{"formula": "adsorbate-free Pt(111) surface", "case": "ordered monolayer of the thiol C12H23F3S (R-SH → RS* + ½ H2, R = 12,12,12-trifluorododecyl)", "xc": "optB88-vdW on rev-vdW-DF2 geometries", "remark": "this kind of calculation missed its lab check", "grafting density σ with minimum energy per molecule (σ = 3.75, 4.28 or 5) [molecules/nm²]": 3.75}